According to HSE06, La₆CoSn₂ (P6̄2m) (biaxially strained by -0.75% in the (0001) plane) has a mean atomic volume of 30.7 A^3/atom.
At the r2SCAN level, LiLaTi₂O₆ (R3) (remark: doubtful) shows a m_h* (harmonic average over directions) of 3.018 m₀.
At the HSE06+D3 level, C₈H₄N₂ (P2₁/c) (1.5 GPa) shows a calculated energy band gap of 4.06 eV.
At the r2SCAN level, KBiF6 (R-3) shows an E_form of -2.38 eV atom⁻¹.
According to PBEsol, PbMoSe₄ (P1̄) has a modulus of rigidity (Hill average) of 15.90 GPa, a VRH Young's modulus of 41.86 GPa, a Poisson's ratio (Voigt–Reuss–Hill average) of 0.317, a polycrystalline longitudinal sound velocity of 2.938 km s⁻¹, a transverse wave speed c_T in a polycrystalline solid of 1.523 km s⁻¹ and a θ_D from elastic constants of 173.6 K.
At the TASK level, Mn3CoNi4 (P4/mmm) (+1.5% biaxial strain in the (001) plane) shows a magnetic moment per atom of 1.94 μ_B/atom.
According to r2SCAN, ordered Sr₃Si₀.₇₅Ge₀.₂₅O (Pm) (uniaxially strained by +3% along [001]) has a mean atomic volume of 26.3 A^3/atom.
According to r²SCAN+D3(BJ), C₄H₅N₃O₅ (P1̄) (biaxially strained by -0.75% in the (001) plane) has an E_strained − E_unstrained of 0.135 meV atom⁻¹ and an avg. in-plane stress (+ = tension) of -0.350 GPa.
At the SOGGA level, La₂Zn₅Al₃ (P4̄m2) shows a mean atomic volume of 19.2 A^3/atom.
According to PBEsol, Ca₂CdAuZn₄ (Pm) (remark: doubtful: it relaxed to a cell whose proportions differ from the given one's by over 8%) has an E_form of -0.33 eV atom⁻¹.
At the vdW-DF-cx level, Cd₂Bi₂O₇ (C2/m) shows a calculated energy band gap of 0.00 eV.
At the PET-OMAD-S (machine-learned potential) level, SnPb₉Si₂ (P4̄m2) shows a lowest zone-center optical phonon frequency (negative if imaginary) of 15.83 cm⁻¹.
According to GW (G₀W₀@r²SCAN), YCu₂BiO₂Se₂ (Cmm2) (5 GPa) has a calculated energy band gap of 1.96 eV.
At the r2SCAN level, Cd₆SnSSe₆ (R3m) shows a lowest zone-center optical phonon frequency (negative if imaginary) of 30.05 cm⁻¹.
According to Stillinger-Weber (force field), Zn₇S₅SeTe (R3m) has a mean atomic volume of 21.7 A^3/atom.
According to r2SCAN, CaSrCrSnO6 (F-43m) has a near-Fermi-level density of states (DOS, window half-width ≈ 0.2 eV) of 0.416 states/eV per atom, a spin polarization ratio near the Fermi energy of 100 % and a maximum site-projected spin moment of 2.070 μ_B.